HSE06 predicts that aluminum vacancy near the Al2O3/Al0.25Ga0.75N(0001) interface (d = 4.1 Å from interface 2 into Al0.25Ga0.75N, (000-1) N-face of Al0.25Ga0.75N abutting Al2O3, NN: 4 N) (remark: one site in one model) has a net spin magnetic moment in charge state -3 of 0.00 μ_B and a d_min(N–N) across the vacancy, q = -3 of 3.48 Å.